Computed values

Compound; Space group; Functional; Result
monoclinic Na2Cr2TiTe6; C2/m, monoclinic; r²SCAN+rVV10; "electric field gradient (EFG) Vzz at sodium nuclei -0.20 ×10²¹ V/m²; ηQ(Na) 0.08; magnitude of CQ(Na) 0.511 MHz; highest nuclear quadrupole resonance frequency of sodium 0.256 MHz; electric field gradient (EFG) Vzz at chromium nuclei 0.43 ×10²¹ V/m²; ηQ(Cr) 0.80"
tetragonal Ti3Pt2Ga; P4/mmm, tetragonal; r²SCAN; "electric field gradient (EFG) Vzz at gallium nuclei -9.09 ×10²¹ V/m²; ηQ(Ga) 0.00; magnitude of CQ(Ga) 37.6 MHz; highest nuclear quadrupole resonance frequency of gallium 18.8 MHz"
Hf3ZrMn8; R3m; r²SCAN; "electric field gradient (EFG) Vzz at zirconium nuclei 1.45 ×10²¹ V/m²; ηQ(Zr) 0.73; magnitude of CQ(Zr) 6.17 MHz; highest nuclear quadrupole resonance frequency of zirconium 1.71 MHz"
orthorhombic BaSn2F11; Cmmm, orthorhombic; r²SCAN; "electric field gradient (EFG) Vzz at barium nuclei 2.34 ×10²¹ V/m²; ηQ(Ba) 0.97; magnitude of CQ(Ba) 13.4 MHz; highest nuclear quadrupole resonance frequency of barium 7.66 MHz; electric field gradient (EFG) Vzz at tin nuclei 19.9 ×10²¹ V/m²; ηQ(Sn) 0.04"
tetragonal In2NpCl6; P4_2/mnm, tetragonal; r²SCAN+U; "electric field gradient (EFG) Vzz at indium nuclei -1.21 ×10²¹ V/m²; ηQ(In) 0.16; magnitude of CQ(In) 22.6 MHz; highest nuclear quadrupole resonance frequency of indium 3.75 MHz"
monoclinic In4SiS4; Cc, monoclinic; r²SCAN+rVV10; "electric field gradient (EFG) Vzz at silicon nuclei -0.62 ×10²¹ V/m²; ηQ(Si) 0.43"
tetragonal ordered NbGe0.5Si0.5Sb; P-4m2, tetragonal; r²SCAN; "electric field gradient (EFG) Vzz at niobium nuclei -6.38 ×10²¹ V/m²; ηQ(Nb) 0.15; magnitude of CQ(Nb) 49.3 MHz; highest nuclear quadrupole resonance frequency of niobium 8.21 MHz; electric field gradient (EFG) Vzz at germanium nuclei -12.7 ×10²¹ V/m²; ηQ(Ge) 0.00"
orthorhombic MnSn2S4; Imma, orthorhombic; r²SCAN; "electric field gradient (EFG) Vzz at manganese nuclei 1.95 ×10²¹ V/m²; ηQ(Mn) 0.48; magnitude of CQ(Mn) 15.6 MHz; highest nuclear quadrupole resonance frequency of manganese 4.49 MHz"
cubic CaY3Fe; Pm-3m, cubic; r²SCAN; "electric field gradient (EFG) Vzz at calcium nuclei 0.00 ×10²¹ V/m²; electric field gradient (EFG) Vzz at yttrium nuclei -8.44 ×10²¹ V/m²; ηQ(Y) 0.00; electric field gradient (EFG) Vzz at iron nuclei 0.00 ×10²¹ V/m²"
rhombohedral Ba2NiCuIn6; R-3m, rhombohedral; r²SCAN; "electric field gradient (EFG) Vzz at indium nuclei -11.4 ×10²¹ V/m²; ηQ(In) 0.45; magnitude of CQ(In) 212 MHz; highest nuclear quadrupole resonance frequency of indium 34.8 MHz"
tetragonal Sc4Mg3In; I4/mmm, tetragonal; r²SCAN; "electric field gradient (EFG) Vzz at scandium nuclei 0.34 ×10²¹ V/m²; ηQ(Sc) 0.94; magnitude of CQ(Sc) 1.83 MHz; highest nuclear quadrupole resonance frequency of scandium 0.356 MHz; electric field gradient (EFG) Vzz at indium nuclei -1.46 ×10²¹ V/m²; ηQ(In) 0.00"
monoclinic Tl4GeSe4; C2/c, monoclinic; r²SCAN+rVV10; "electric field gradient (EFG) Vzz at germanium nuclei 1.50 ×10²¹ V/m²; ηQ(Ge) 0.54; magnitude of CQ(Ge) 7.12 MHz; highest nuclear quadrupole resonance frequency of germanium 1.16 MHz"